Computed values

Calculations on a Ga atom (bonded to 4 O at 1.81 to 1.92 Å) (the higher in coupling of 2 such) in amorphous InGaZnO4 (cooled at 3 K/ps) (defect-free, quenched sample 2) with r2SCAN meta-GGA (remark: such values missed their lab check; a learned potential made the glass) yield a quadrupole coupling C_Q of ⁷¹Ga of 27.4 MHz and a field-gradient asymmetry η of 0.24.